Computed values

When paired Y_Hf and V_O at the 180° DW on (010) in o-HfO2 (Pca2_1) (with the tetragonal pattern kept and the polar layers in register, charge +1, defect at (0, 0, 0) and (-0.25, -0.25, 0.25) of the non-polar parent's cell, 3-fold O site, one defect per 53 Å² of wall, wall moving with oxygen staying in its cation tetrahedron) is calculated with PBEsol on r²SCAN+rVV10 geometries (remark: not checked against measurements; the wall slides freely from some places; only estimated from the clean wall's barrier; uncorrected for its images' field, which can attract the wall), the largest overall uphill energy for the domain wall to get past the defect, easier of the two directions is 1.389 eV and the overall barrier to wall passage through the defect, higher-barrier direction is 1.486 eV.

When La in place of Hf at the 180° domain wall on (010) in polar orthorhombic (Pca21) HfO2 (with the tetragonal pattern kept and the polar layers in register, at -1% biaxial strain across the polar axis, charge -1, defect at (0, 0, 0) of the non-polar parent's cell, one defect per 53 Å² of wall, wall moving with oxygen staying in its cation tetrahedron) is calculated with LDA on r²SCAN+rVV10 geometries (remark: not checked against measurements; the wall slides freely from some places; uncorrected for its images' field, which can attract the wall), the largest overall uphill energy for the domain wall to get past the defect, easier of the two directions is 0.464 eV and the overall barrier to wall passage through the defect, higher-barrier direction is 0.766 eV.